Simulation summary

Within r2SCAN+rVV10, orthorhombic ScAlN2(010) [wurtzite (10-10)] with a SiO2(001) (I-42d) overlayer is found to have a work of separation of 1.75 J/m2 and a potential step due to the interface dipole of 2.16 eV. RbHgPaCl6 (P-31c, no. 163) was studied in r2SCAN+rVV10, where its EFG tensor eigenvalue Vzz for Hg equals 2.36 ×10²¹ V/m² and its electric field gradient asymmetry η at the mercury nucleus equals 0.00. Rh2PtInB (P4/mmm) was studied in r2SCAN meta-GGA, where its EFG tensor eigenvalue Vzz for B equals 0.01 ×10²¹ V/m². SmPaGe2O8 (I-4m2, no. 119) was studied in r2SCAN meta-GGA (remark: 4f levels left out), where its SOC-corrected formation energy equals -2.884 eV/atom.